Calculated properties

formula & system & functional & remark & result \\
\hline
surface reaction Ru(dmpd)2* -> Ru(CH$_{3}$C(CH$_{2}$)CHC(CH$_{2}$)CH$_{2}$)(dmpd)* + H* over the (10$\bar{1}$5) facet of Ru precovered with 5.9 CO per nm² & 1.69 nm² cell, dmpd: 2,4-dimethylpentadienyl & rev-vdW-DF2 & this method missed its lab check on clean surfaces' barriers; it binds differently on the clean surface & energy of the transition state less that on the clean surface, both relative to the gas 0.81 eV \\
Si2H6 adsorbed on GaN(0001), with NH2 on three in four of the top Ga atoms and NH3 on the rest & coverage 0.95 per nm², intact & r2SCAN+rVV10 & the slab has an unscreened polarization field & shortest nonbonded distance from adsorbate Si to surface N 3.50 Å; largest change in Si-Si bond length on adsorption 0.010 Å; largest change in Si-H bond length on adsorption 0.002 Å \\